SrPt2In2 [C2/m], (110) surface, 12.1 Å film by r²SCAN+SOC => vacuum work function 4.19 eV
Rh5Ge2Si (100) surface [Pbam, orthorhombic], 10.7 Å film by DFT-PBEsol => vacuum work function 4.59 eV
Cr2B, (010) thin film, about 7 Å thick by DFT-HSE06 => vacuum work function 3.84 eV
Mn2Ga3 (100) surface [P4/m, tetragonal], 9.0 Å film by DFT-r2SCAN => vacuum work function 4.36 eV
Rb2Pt3S4 (110) surface [Fmmm, orthorhombic], 8.3 Å film by DFT-r2SCAN => vacuum work function 4.35 eV
ErFe2B2 [I4/mmm], (100) surface, 3.6 Å film by PBEsol+SOC => vacuum work function 3.09 eV
CaVB4 [P6/mmm], (11-20) surface, 9.1 Å film by vdW-DF-cx => vacuum work function 3.50 eV
NiFe, (110) thin film, about 10 Å thick ({110} on the underlying cubic axes), with Mo for the outermost Fe by DFT-PBEsol => vacuum work function 4.21 eV